Computed values

Within GGA-PBEsol, IrMoO5 (Amm2) (-1.2% (001) biaxial strain) is found to have a near-Fermi-level density of states (DOS, window half-width ≈ 0.2 eV) of 0.259 states/eV per atom, a strain energy Es of 7.402 meV atom⁻¹ and a mean in-plane stress (negative in compression) of -7.398 GPa.
TaAlN2 (P-3m1) was studied in GGA-PBE, where its near-Fermi-level density of states (DOS, window half-width ≈ 0.2 eV) equals 0.218 states/eV per atom and its mean Fermi velocity ⟨vF⟩ equals 5.163 10⁵ m/s.
Ruddlesden-Popper Sr2MoO4 (under 2 GPa) was studied in GGA-PBE, where its near-Fermi-level density of states (DOS, window half-width ≈ 0.2 eV) equals 0.344 states/eV per atom.
Co2Cu (I4/mcm) was studied in DFT-LDA, where its near-Fermi-level density of states (DOS, window half-width ≈ 0.2 eV) equals 1.241 states/eV per atom, its electron spin polarization in an energy window around EF equals -72.01 % and its highest spin magnetic moment among all atomic sites equals 1.609 Bohr magnetons.